First-principles data

Q: What does DFT-LDA give for tetragonal (P42/nmc) Hf0.5Zr0.5O2 with Zn on 3.12% of the cation sites and compensating vacancies on 1.56% of the O sites (clamped to the polar phase's (001) plane at -2% biaxial strain, in its own lowest orientation, one quasi-random Zr16Hf15ZnO63 cell) (remark: the same calculation in r2SCAN+rVV10 missed its lab check; functionals disagree widely)?
A: The one third of the trace of the static dielectric tensor at fixed strain is 41.7, the out-of-plane static permittivity at constant strain, with the four-fold axis perpendicular to the film is 19.9, the minimum principal static dielectric constant (clamped, constant strain) is 19.9, the ε$_{2}$^S (static, ε$_{1}$^S ≤ ε$_{2}$^S ≤ ε$_{3}$^S, principal values) is 47.3 and the largest principal static dielectric constant at fixed strain is 57.9.

Q: What does DFT-LDA give for lanthanum-doped TiO$_{2}$ anatase with interstitial hydrogen (1 La in place of Ti and 1 H_int in 8 formula units) (stress-free P1 cell, most stable atomic arrangement found, axes from the ideal anatase lattice (a ≤ b), evaluated for a single domain at 0 K with strain clamped) (remark: the same calculation in r2SCAN+rVV10 missed its lab check; the cell is polar, so this may be a frozen ferroelectric's response)?
A: The average static permittivity ⟨ε$_{s}$⟩ is 31.5, the static relative permittivity along the a axis is 37.8, the b-axis static dielectric constant is 30.6 and the static dielectric tensor component ε$_{cc}$ is 26.0.

Task: estimate the GGA-PBEsol result for HfO$_{2}$ (polar orthorhombic Pca2₁) doped with Ba on 3.12% of the cation sublattice and charge-balanced by vacancies on 1.56% of O sites ((001) film, equibiaxial strain +3%, one SQS realization, cell contents Hf$_{31}$BaO$_{63}$) (remark: not checked against measurements).
Answer: one third of the trace of the static dielectric tensor at fixed strain 28.6, static dielectric constant perpendicular to the film plane at constant strain 30.7, ε$_{∞}$ (mean) 5.07, ε$_{11}$^S (static, a = long axis) 22.3, low-frequency dielectric constant along [010], clamped cell 32.8 and κ along the polar axis c (static, fixed strain) 30.7

Task: estimate the DFT-LDA result for SrTiO$_{3}$ perovskite (1 Al replacing Ti, 1 H interstitial, 8-f.u. cell) (stress-free P1 cell, most stable ordering found, pseudocubic frame with a ≤ b ≤ c, single-domain state at 0 K, strain held fixed) (remark: the same calculation in r2SCAN+rVV10 missed its lab check; functionals disagree over twofold along one direction; the cell is polar, so this may be a frozen ferroelectric's response; omits the quantum motion that keeps real SrTiO3 non-polar).
Answer: average static permittivity ⟨ε$_{s}$⟩ 150, static relative permittivity along the a axis 96.9, b-axis static dielectric constant 143 and static dielectric tensor component ε$_{cc}$ 211

Task: estimate the r²SCAN result for Ti-doped m-HfO$_{2}$ (P21/c), 3.12 cat% Ti (fully relaxed, single Hf$_{31}$TiO$_{64}$ SQS).
Answer: one third of the trace of the static dielectric tensor at fixed strain 18.3, minimum principal static dielectric constant (clamped, constant strain) 14.9, ε$_{2}$^S (static, ε$_{1}$^S ≤ ε$_{2}$^S ≤ ε$_{3}$^S, principal values) 19.0 and largest principal static dielectric constant at fixed strain 21.0

Q: What does DFT-LDA give for Lu-doped tetragonal (P42/nmc) Hf$_{0.5}$Zr$_{0.5}$O$_{2}$ with Lu on 6.25% of cation sites and compensating vacancies on 1.56% of O sites (in-plane cell vectors of the polar phase's (111) plane scaled by 0% biaxial strain, own orientation of lowest energy, one special quasi-random Hf$_{15}$Zr$_{15}$Lu$_{2}$O$_{63}$ cell) (remark: the same calculation in r2SCAN+rVV10 missed its lab check)?
A: The one third of the trace of the static dielectric tensor at fixed strain is 39.5, the zero-frequency out-of-plane permittivity, strain-clamped, with the fourfold axis roughly 55° from the film normal is 37.8, the minimum principal static dielectric constant (clamped, constant strain) is 21.6, the ε$_{2}$^S (static, ε$_{1}$^S ≤ ε$_{2}$^S ≤ ε$_{3}$^S, principal values) is 45.4 and the largest principal static dielectric constant at fixed strain is 51.5.

Q: What does DFT-LDA give for monoclinic P21/c HfO$_{2}$ co-doped with Lu (6.25%) and Ta (6.25%) on the cation sublattice (fully relaxed, single Hf$_{28}$Lu$_{2}$Ta$_{2}$O$_{64}$ SQS)?
A: The one third of the trace of the static dielectric tensor at fixed strain is 17.8, the minimum principal static dielectric constant (clamped, constant strain) is 14.4, the ε$_{2}$^S (static, ε$_{1}$^S ≤ ε$_{2}$^S ≤ ε$_{3}$^S, principal values) is 18.6 and the largest principal static dielectric constant at fixed strain is 20.5.

Q: What does DFT-LDA give for tetragonal (P42/nmc) HfO$_{2}$ co-doped with Gd on 6.25% and Sc on 6.25% of the cation sites, with compensating vacancies on 3.12% of the O sites (fully relaxed, single Hf$_{28}$Gd$_{2}$Sc$_{2}$O$_{62}$ SQS) (remark: the same calculation in r2SCAN+rVV10 missed its lab check; the tetragonal cell is distorted, and is tetragonal only on average)?
A: The one third of the trace of the static dielectric tensor at fixed strain is 25.2, the minimum principal static dielectric constant (clamped, constant strain) is 22.4, the ε$_{2}$^S (static, ε$_{1}$^S ≤ ε$_{2}$^S ≤ ε$_{3}$^S, principal values) is 25.2 and the largest principal static dielectric constant at fixed strain is 28.0.

Q: What does r²SCAN give for polar orthorhombic (Pca21) HfO2 with Gd on 12.5% of the cation sites and compensating vacancies on 3.12% of the O sites ((111) film at -2% biaxial strain, one quasi-random Hf28Gd4O62 cell) (remark: not checked against measurements)?
A: The one third of the trace of the static dielectric tensor at fixed strain is 21.4, the static dielectric constant perpendicular to the film plane at constant strain is 22.7, the ε$_{∞}$ (mean) is 4.61, the ε$_{11}$^S (static, a = long axis) is 19.2, the low-frequency dielectric constant along [010], clamped cell is 22.3 and the κ along the polar axis c (static, fixed strain) is 22.8.

Q: What does r²SCAN give for Yb-doped tetragonal (P42/nmc) HfO$_{2}$ with Yb on 6.25% of cation sites and compensating vacancies on 1.56% of O sites (fully relaxed, single Hf$_{30}$Yb$_{2}$O$_{63}$ SQS) (remark: the same calculation in r2SCAN+rVV10 missed its lab check; the tetragonal cell is distorted, and is tetragonal only on average; functionals disagree widely)?
A: The one third of the trace of the static dielectric tensor at fixed strain is 38.0, the minimum principal static dielectric constant (clamped, constant strain) is 20.2, the ε$_{2}$^S (static, ε$_{1}$^S ≤ ε$_{2}$^S ≤ ε$_{3}$^S, principal values) is 38.8 and the largest principal static dielectric constant at fixed strain is 55.1.

Task: estimate the GGA-PBEsol result for a coherent periodic TiO$_{2}$/HfO$_{2}$ multilayer in the anatase structure with (001)-oriented layers (2 and 2 cation planes in turn, stress-free, space group P21/m, the ideal anatase cell's axes a ≤ b, single domain at 0 K and fixed strain) (remark: the same calculation in r2SCAN+rVV10 missed its lab check).
Answer: average static permittivity ⟨ε$_{s}$⟩ 30.7, cross-plane static dielectric constant κ 17.3, static relative permittivity along the a axis 52.0, b-axis static dielectric constant 22.5 and static dielectric tensor component ε$_{cc}$ 17.5

Q: What does r²SCAN+rVV10 give for polar Pca2₁ Hf$_{0.5}$Zr$_{0.5}$O$_{2}$ with cation-site fractions of 12.5% In and 12.5% Ta (fully relaxed, single Hf$_{12}$Zr$_{12}$In$_{4}$Ta$_{4}$O$_{64}$ SQS)?
A: The one third of the trace of the static dielectric tensor at fixed strain is 23.4, the ε$_{11}$^S (static, a = long axis) is 20.6, the low-frequency dielectric constant along [010], clamped cell is 25.3 and the κ along the polar axis c (static, fixed strain) is 24.4.

Q: What does GGA-PBEsol give for BaZrO$_{3}$ perovskite ((001) thin film, 0% in-plane biaxial strain, C2/m, pseudocubic setting with a ≤ b, single domain, clamped cell, 0 K) (remark: not checked against measurements; its symmetry isn't settled)?
A: The average static permittivity ⟨ε$_{s}$⟩ is 56.8, the static out-of-plane permittivity is 52.5, the static relative permittivity along the a axis is 58.7, the b-axis static dielectric constant is 59.3 and the static dielectric tensor component ε$_{cc}$ is 52.5.

Q: What does DFT-LDA give for polar orthorhombic (Pca21) Hf0.5Zr0.5O2 with Ge on 3.12% of the cation sites and uncompensated vacancies on 1.56% of the O sites (stress-free, one quasi-random Zr16Hf15GeO63 cell) (remark: not checked against measurements)?
A: The one third of the trace of the static dielectric tensor at fixed strain is 24.3, the ε$_{∞}$ (mean) is 5.40, the ε$_{11}$^S (static, a = long axis) is 23.3, the low-frequency dielectric constant along [010], clamped cell is 25.0 and the κ along the polar axis c (static, fixed strain) is 24.5.

Task: estimate the GGA-PBEsol result for monoclinic (P21/c) Hf0.5Zr0.5O2 with Ti on 6.25% of the cation sites (clamped to the polar phase's (001) plane at 0% biaxial strain, in its own lowest orientation, one quasi-random Hf15Zr15Ti2O64 cell) (remark: not checked against measurements).
Answer: one third of the trace of the static dielectric tensor at fixed strain 20.7, clamped static out-of-plane κ for the long axis along the film normal and the 2-fold axis in the film plane 16.9, ε$_{∞}$ (mean) 5.29, minimum principal static dielectric constant (clamped, constant strain) 16.4, ε$_{2}$^S (static, ε$_{1}$^S ≤ ε$_{2}$^S ≤ ε$_{3}$^S, principal values) 22.3 and largest principal static dielectric constant at fixed strain 23.3

Q: What does r²SCAN give for polar o-ZrO$_{2}$ with 6.25% of the cations replaced by Ce ((111) film, equibiaxial strain +3%, one SQS realization, cell contents Zr$_{30}$Ce$_{2}$O$_{64}$) (remark: not checked against measurements; the polar phase is strongly distorted)?
A: The one third of the trace of the static dielectric tensor at fixed strain is 37.4, the static dielectric constant perpendicular to the film plane at constant strain is 40.1, the ε$_{∞}$ (mean) is 5.12, the ε$_{11}$^S (static, a = long axis) is 23.1, the low-frequency dielectric constant along [010], clamped cell is 38.1 and the κ along the polar axis c (static, fixed strain) is 51.0.

Task: estimate the r²SCAN+rVV10 result for Pca2_1 Hf$_{0.5}$Zr$_{0.5}$O$_{2}$:Ge with 6.25% Ge on the cation sublattice and 3.12% uncompensated O vacancies on the O sublattice (fully relaxed, single Hf$_{15}$Zr$_{15}$Ge$_{2}$O$_{62}$ SQS) (remark: not checked against measurements).
Answer: one third of the trace of the static dielectric tensor at fixed strain 25.3, ε$_{∞}$ (mean) 4.96, ε$_{11}$^S (static, a = long axis) 26.1, low-frequency dielectric constant along [010], clamped cell 23.8 and κ along the polar axis c (static, fixed strain) 26.1

Task: estimate the DFT-LDA result for monoclinic (P21/c) ZrO2 with Gd on 12.5% of the cation sites, Si on 6.25% of the cation sites and compensating vacancies on 3.12% of the O sites (stress-free, one quasi-random Zr26Gd4Si2O62 cell).
Answer: one third of the trace of the static dielectric tensor at fixed strain 20.4, minimum principal static dielectric constant (clamped, constant strain) 17.1, ε$_{2}$^S (static, ε$_{1}$^S ≤ ε$_{2}$^S ≤ ε$_{3}$^S, principal values) 19.8 and largest principal static dielectric constant at fixed strain 24.1

Q: What does r²SCAN+rVV10 with PBEsol's Born charges and ε∞ give for the Ruddlesden-Popper phase Sr$_{3}$Hf$_{2}$O$_{7}$ (coherent (001) film at -2% biaxial strain, one C2/c domain, ideal R-P cell axes chosen so that a ≤ b, 0 K, strain held constant) (remark: not checked against measurements)?
A: The average static permittivity ⟨ε$_{s}$⟩ is 25.2, the static out-of-plane permittivity is 16.5, the static relative permittivity along the a axis is 29.5, the b-axis static dielectric constant is 29.5 and the static dielectric tensor component ε$_{cc}$ is 16.5.

Q: What does DFT-LDA give for Gd-doped monoclinic ZrO$_{2}$ (P21/c) with Gd on 6.25% of cation sites and charge-compensating vacancies on 1.56% of O sites (in-plane cell vectors of the polar phase's (111) plane scaled by +3% biaxial strain, own orientation of lowest energy, one special quasi-random Zr$_{30}$Gd$_{2}$O$_{63}$ cell) (remark: not checked against measurements)?
A: The one third of the trace of the static dielectric tensor at fixed strain is 20.7, the out-of-plane static permittivity at fixed strain, long axis about 55° and twofold axis about 55° from the film normal, with the normal inside the obtuse monoclinic angle is 20.6, the ε$_{∞}$ (mean) is 5.34, the minimum principal static dielectric constant (clamped, constant strain) is 17.4, the ε$_{2}$^S (static, ε$_{1}$^S ≤ ε$_{2}$^S ≤ ε$_{3}$^S, principal values) is 21.8 and the largest principal static dielectric constant at fixed strain is 22.9.

Task: estimate the r²SCAN result for tetragonal P42/nmc Hf$_{0.5}$Zr$_{0.5}$O$_{2}$ with Ti substituting 12.5% of the cations (in-plane cell vectors of the polar phase's (001) plane scaled by +2% biaxial strain, own orientation of lowest energy, one special quasi-random Hf$_{14}$Zr$_{14}$Ti$_{4}$O$_{64}$ cell) (remark: the same calculation in r2SCAN+rVV10 missed its lab check; the tetragonal cell is distorted, and is tetragonal only on average).
Answer: one third of the trace of the static dielectric tensor at fixed strain 32.2, static κ normal to the film at fixed strain, in-plane fourfold axis 35.7, minimum principal static dielectric constant (clamped, constant strain) 18.6, ε$_{2}$^S (static, ε$_{1}$^S ≤ ε$_{2}$^S ≤ ε$_{3}$^S, principal values) 32.8 and largest principal static dielectric constant at fixed strain 45.1

Task: estimate the DFT-LDA result for tetragonal P42/nmc HfO$_{2}$ with Ce substituting 6.25% of the cations (in-plane cell vectors of the polar phase's (111) plane scaled by +2% biaxial strain, own orientation of lowest energy, one special quasi-random Hf$_{30}$Ce$_{2}$O$_{64}$ cell) (remark: the same calculation in r2SCAN+rVV10 missed its lab check; the tetragonal cell is distorted, and is tetragonal only on average).
Answer: one third of the trace of the static dielectric tensor at fixed strain 26.1, zero-frequency out-of-plane permittivity, strain-clamped, with the fourfold axis roughly 55° from the film normal 24.8, minimum principal static dielectric constant (clamped, constant strain) 20.4, ε$_{2}$^S (static, ε$_{1}$^S ≤ ε$_{2}$^S ≤ ε$_{3}$^S, principal values) 27.8 and largest principal static dielectric constant at fixed strain 30.1

Task: estimate the GGA-PBEsol result for Lu-doped monoclinic HfO$_{2}$ (P21/c) with Lu on 18.8% of cation sites and charge-compensating vacancies on 4.69% of O sites (fully relaxed, single Hf$_{26}$Lu$_{6}$O$_{61}$ SQS).
Answer: one third of the trace of the static dielectric tensor at fixed strain 17.1, minimum principal static dielectric constant (clamped, constant strain) 15.1, ε$_{2}$^S (static, ε$_{1}$^S ≤ ε$_{2}$^S ≤ ε$_{3}$^S, principal values) 17.6 and largest principal static dielectric constant at fixed strain 18.6

Task: estimate the GGA-PBEsol result for P21/c-phase Hf$_{0.5}$Zr$_{0.5}$O$_{2}$ doped with silicon (6.25% of cations) and containing uncompensated oxygen vacancies (1.56% of oxygen sites) (fully relaxed, single Hf$_{15}$Zr$_{15}$Si$_{2}$O$_{63}$ SQS) (remark: not checked against measurements).
Answer: one third of the trace of the static dielectric tensor at fixed strain 19.3, ε$_{∞}$ (mean) 5.14, minimum principal static dielectric constant (clamped, constant strain) 16.6, ε$_{2}$^S (static, ε$_{1}$^S ≤ ε$_{2}$^S ≤ ε$_{3}$^S, principal values) 19.6 and largest principal static dielectric constant at fixed strain 21.9